PbGeCS in P3m1, #156, -1.5% biaxial strain in the (0001) plane by PBE+D3(BJ) -> energy difference ΔE with respect to the unstrained lattice 7.220 meV atom⁻¹, mean biaxial stress (tension positive) -3.826 GPa
In8P7As in R3, #146, -2.4% uniaxial strain along [0001] by GFN1-xTB (tight binding) -> energy difference ΔE with respect to the unstrained lattice 3.468 meV atom⁻¹, uniaxial tensile stress (negative in compression) -1.876 GPa
Zn2CdS2Te in P3m1, #156, +1% biaxial strain in the (11-20) plane by DFT-PBEsol -> energy difference ΔE with respect to the unstrained lattice 1.175 meV atom⁻¹, mean biaxial stress (tension positive) 0.946 GPa
Ta3Mo5 intermetallic in Pmmm, #47, -3% biaxial strain in the (010) plane by PET-MAD-S 1.6 (machine-learned potential) -> energy difference ΔE with respect to the unstrained lattice 29.04 meV atom⁻¹, mean biaxial stress (tension positive) -10.07 GPa
Nb4CN3 in Pmm2, #25, +2.25% shear strain between [100] and [001] by PET-MAD-S 1.6 (machine-learned potential) -> energy difference ΔE with respect to the unstrained lattice 2.898 meV atom⁻¹, stress in shear 3.750 GPa
HfNb2TiC4 (hafnium niobium titanium carbide) in C2/m, #12, -1.5% biaxial strain in the (100) plane, other dimensions held by MACE-MPA-0 (machine-learned potential) -> energy difference ΔE with respect to the unstrained lattice 11.29 meV atom⁻¹, mean biaxial stress (tension positive) -10.98 GPa
Au5Ga in R32, -1% biaxial strain in the (11-20) plane by DFT-PBEsol (remark: doubtful) -> energy difference ΔE with respect to the unstrained lattice 0.782 meV atom⁻¹
MnCoNi intermetallic in P3m1, #156, -1.5% biaxial strain in the (0001) plane by MEAM (force field) -> energy difference ΔE with respect to the unstrained lattice 5.485 meV atom⁻¹, mean biaxial stress (tension positive) -5.267 GPa
TaCu3As2I2 in Cmm2, #35, +1.5% biaxial strain in the (010) plane, other dimensions held by PET-MAD-S 1.6 (machine-learned potential) -> energy difference ΔE with respect to the unstrained lattice 2.756 meV atom⁻¹, mean biaxial stress (tension positive) 1.089 GPa
Ni4Bi3Sb (nickel bismuth antimonide) in P-6m2, #187, -3% uniaxial strain along [1-100] by PET-MAD-S 1.6 (machine-learned potential) -> energy difference ΔE with respect to the unstrained lattice 5.956 meV atom⁻¹, uniaxial tensile stress (negative in compression) -3.506 GPa
Pb2HfRuO6 in I4/m, -1.2% biaxial strain in the (110) plane by CHGNet 0.3.0 (machine-learned potential) -> energy difference ΔE with respect to the unstrained lattice 2.679 meV atom⁻¹, mean biaxial stress (tension positive) -2.961 GPa
CdP4 (cadmium phosphide) in P21/c, #14, +1.5% uniaxial strain along [001] by SevenNet-0 (machine-learned potential) -> energy difference ΔE with respect to the unstrained lattice 0.461 meV atom⁻¹, uniaxial tensile stress (negative in compression) 0.486 GPa
NbTaAlYO8 in P2, #3, -1% uniaxial strain along [010] by SevenNet-0 (machine-learned potential) -> energy difference ΔE with respect to the unstrained lattice 0.474 meV atom⁻¹, uniaxial tensile stress (negative in compression) -1.262 GPa
AgCu2Sn intermetallic in Pm, #6, +3.6% uniaxial strain along [001] by DFT-PBE (remark: doubtful) -> energy difference ΔE with respect to the unstrained lattice 2.523 meV atom⁻¹
ZrTi6N7 (zirconium titanium nitride) in C2/m, #12, +0.75% biaxial strain in the (001) plane by GFN1-xTB (tight binding) -> energy difference ΔE with respect to the unstrained lattice 1.751 meV atom⁻¹, mean biaxial stress (tension positive) 2.990 GPa
Ga3PAs2 in Pmm2, #25, +1% biaxial strain in the (100) plane by GFN1-xTB (tight binding) -> energy difference ΔE with respect to the unstrained lattice 1.710 meV atom⁻¹, mean biaxial stress (tension positive) 1.179 GPa
IrCo intermetallic in R-3m, #166, +3.6% uniaxial strain along [11-20], other dimensions held by PET-OMat-S (machine-learned potential) -> energy difference ΔE with respect to the unstrained lattice 20.97 meV atom⁻¹, uniaxial tensile stress (negative in compression) 13.83 GPa
Mg2Zn2SeTe3 in Pm, +1% biaxial strain in the (001) plane by MACE-MPA-0 (machine-learned potential) -> energy difference ΔE with respect to the unstrained lattice 1.490 meV atom⁻¹, mean biaxial stress (tension positive) 0.773 GPa
SnZrF6 (tin zirconium fluoride), nanosheet, +1% biaxial strain in its plane by DFT-PBE -> energy difference ΔE with respect to the unstrained lattice 0.301 meV atom⁻¹, mean in-plane 2D stress (positive = tensile) 0.585 N/m
Ti2PtNiSi2 (titanium platinum nickel silicide) in Pmn21, #31, +1.5% biaxial strain in the (010) plane by SevenNet-l3i5 (machine-learned potential) -> energy difference ΔE with respect to the unstrained lattice 4.824 meV atom⁻¹, mean biaxial stress (tension positive) 3.593 GPa
WMo5 intermetallic in P2/m, #10, -1.5% uniaxial strain along [100], other dimensions held by DFT-PBEsol (remark: doubtful) -> energy difference ΔE with respect to the unstrained lattice 5.131 meV atom⁻¹
Ga3Al3N2P4 in Cm, +1.6% biaxial strain in the (010) plane, other dimensions held by DFT (LDA) (remark: doubtful) -> energy difference ΔE with respect to the unstrained lattice 6.647 meV atom⁻¹
TiO2(B) in C2/m, +2.4% biaxial strain in the (001) plane by Buckingham (force field) -> energy difference ΔE with respect to the unstrained lattice 15.17 meV atom⁻¹, mean biaxial stress (tension positive) 8.030 GPa
Cd3HgS2Se2 in Pmm2, +1.5% biaxial strain in the (100) plane by MACE-MPA-0 (machine-learned potential) -> energy difference ΔE with respect to the unstrained lattice 2.769 meV atom⁻¹, mean biaxial stress (tension positive) 1.039 GPa